Calculated properties

- Ga$_{2}$O$_{3}$ in the amorphous state, Ga atom (bonded to 5 O at 1.86 to 2.15 Å), quenched, defect-free, sample ID 6: LAK on r²SCAN geometries (remark: such values missed their lab check; a learned potential made the glass) C_Q(⁷¹Ga) -20.9 MHz